First-principles data

| formula | symmetry | case | theory | remark | E_f [eV] |
|---|---|---|---|---|---|
| TaNbP2 | Cm | neutral Ta vacancy (site 1 of 2), 24-atom cell, from the pure elements | PET-OMAD-S (machine-learned potential) | - | 3.73 |
| FeB-type HfSi | Pnma | neutral B interstitial, 32-atom cell, Si-rich | PET-OMAD-S (machine-learned potential) | - | 1.39 |
| PdNiSi2 | Pmn21 | neutral Pd-on-Ni antisite, 32-atom cell, from the pure elements | PBE | doubtful: it includes the strain energy of another functional's geometry | 0.03 |
| α-PbO2 | No. 60 | neutral V(Pb), 24-atom cell, Pb-rich growth conditions | SevenNet-l3i5 (machine-learned potential) | - | 8.91 |
| monoclinic CoFe | No. 12 | neutral V(Co) (14-fold site), 24-atom cell, Co-rich growth conditions | PBE | - | 1.67 |
| monoclinic Ga4AlAs5 | No. 8 | neutral As(i), vs. pure elements, 30 atoms/cell | SevenNet-l3i5 (machine-learned potential) | - | 2.42 |
| orthorhombic CaMgSi | No. 62 | neutral Mg(Si), vs. pure elements, 24 atoms/cell | PBEsol+D3(BJ) | doubtful: it includes the strain energy of another functional's geometry | 2.19 |
| tetragonal RbZn4As3 | No. 123 | neutral As(i), vs. pure elements, 32 atoms/cell | PBE | - | 1.58 |
| trigonal Hf2TiC3 | No. 164 | neutral Ti(Hf), vs. pure elements, 24 atoms/cell | PBE | - | 0.41 |
| rhombohedral YInO3 | No. 155 | neutral V(In), vs. pure elements, 30 atoms/cell | MACE-MPA-0+D3(BJ) (machine-learned potential) | - | 8.11 |
| cubic K2SiF6 | No. 225 | neutral V(K), vs. pure elements, 36 atoms/cell | PBE | - | 6.89 |
| CuPt-ordered InAlP2 | R3m | neutral P-on-In antisite, 28-atom cell, from the pure elements | revTPSS | doubtful: it includes the strain energy of another functional's geometry | 1.65 |
| In2CN | R-3m | neutral C vacancy, 28-atom cell, from the pure elements | PBE | - | -3.43 |
| Ba2ZrTiO6 | Fm-3m | neutral O vacancy, 30-atom cell, from the pure elements | SevenNet-l3i5 (machine-learned potential) | - | 5.63 |
| Al3InSb2As2 | Pmm2 | neutral In-on-As antisite (next to 2 Al and 2 In), 32-atom cell, from the pure elements | PET-OMat-S (machine-learned potential) | - | 2.15 |
| trigonal WMo2S4Se2 | No. 156 | neutral V(Mo) (next to 6 S), vs. pure elements, 36 atoms/cell | LDA | doubtful: it includes the strain energy of another functional's geometry | 7.00 |
| monoclinic PtPdSi2 | No. 11 | neutral V(Si) (site 1 of 2), vs. pure elements, 32 atoms/cell | SCAN | doubtful: it includes the strain energy of another functional's geometry | 0.94 |
| hexagonal TaMoS2Se2 | No. 187 | neutral Se(S), vs. pure elements, 24 atoms/cell | LDA | doubtful: it includes the strain energy of another functional's geometry | 0.53 |
| rhombohedral SnGeSTe | No. 160 | neutral V(Te), vs. pure elements, 28 atoms/cell | PBEsol | - | 1.94 |
| rhombohedral InAlAsSb | No. 160 | neutral In(As), vs. pure elements, 28 atoms/cell | PET-MAD-S 1.6 (machine-learned potential) | - | 0.97 |
| B20 RuSi | - | neutral V(Si), 32-atom cell, Si-rich growth conditions | AM05 | doubtful: it includes the strain energy of another functional's geometry | 3.55 |
| tetragonal WMoGe2Si2 | No. 99 | neutral V(Mo), vs. pure elements, 24 atoms/cell | LAK | doubtful: it includes the strain energy of another functional's geometry | 3.57 |
| TaWSSe3 | P3m1 | neutral Ta vacancy, 24-atom cell, from the pure elements | PBE | doubtful: it includes the strain energy of another functional's geometry | 4.25 |
| tetragonal WIrO6 | No. 123 | neutral V(W), vs. pure elements, 32 atoms/cell | PBEsol | doubtful: it includes the strain energy of another functional's geometry | 14.31 |
| trigonal SnSi5 | No. 156 | neutral V(Sn), 24-atom cell, Sn-rich growth conditions | PBEsol | doubtful | 2.03 |
| In2GaB3N3P3 | P31m | neutral P interstitial, 36-atom cell, from the pure elements | PBE | - | 4.11 |
| trigonal CdZnSSe | No. 156 | neutral V(Zn), biaxial ε∥ = -1.5%, (0001) plane in the ordered lattice's basis, cell size 36 atoms, μi at pure-element values | PBE | doubtful: it includes the strain energy of another functional's geometry | 2.15 |
| trigonal Mg2CdZnO4 | No. 156 | neutral V(O) (next to 3 Cd and 1 Mg), vs. pure elements, 32 atoms/cell | MACE-MPA-0 (machine-learned potential) | - | 2.73 |
| tetragonal Hf4Ti2SiGeO16 | No. 115 | neutral Ti(Hf) (site 1 of 3), vs. pure elements, 24 atoms/cell | r2SCAN | - | 3.20 |
| orthorhombic ZrTiSi2 | No. 26 | neutral Ti(Zr), vs. pure elements, 32 atoms/cell | PBE | doubtful: it includes the strain energy of another functional's geometry | 0.19 |
| orthorhombic Ge3Si5 | No. 35 | neutral V(Si) (site 3 of 3), 32-atom cell, Ge-rich growth conditions | PET-OMat-S (machine-learned potential) | - | 3.03 |
| trigonal TiMoS2Se2 | No. 156 | neutral S(Se) (next to 3 Ti), vs. pure elements, 24 atoms/cell | rVV10 | - | -0.54 |